Calculated properties

rev-vdW-DF2 predicts that the band of the antisymmetric deformation of CH3 bonded to N (mixed with the umbrella of CH3 bonded to N; 12 modes per cell) at the reacting site after the step B-O-H* + Hf(NMe2)4 → B-O-Hf(NMe2)3* + HNMe2 (earlier: BCl3 binds at O-H and loses Cl as HCl, then H2O replaces the grafted group's Cl with OH, releasing HCl (twice)) on hydroxylated (101) face of α-cristobalite SiO2 with 4.9 OH nm⁻² present as single silanols (cell area 1.6 nm²) (remark: such values missed their lab check in r2SCAN+rVV10; the product may have lower forms) has an intensity-weighted band centre (harmonic) of 1438 cm-1.

transition-state theory on RPBE with rev-vdW-DF2's prefactor gives an individual Ga atom on an uncovered RuAl(110) substrate (remark: the same calculation in r2SCAN+rVV10 missed its lab check on barriers) a hopping rate per path in the second easiest direction at 25 °C of 0.97 s⁻¹, a hopping rate per path in the second easiest direction at 100 °C of 330 s⁻¹, a hopping rate per path in the second easiest direction at 250 °C of 260000 s⁻¹ and a hopping rate per path in the second easiest direction at 400 °C of 1e+07 s⁻¹.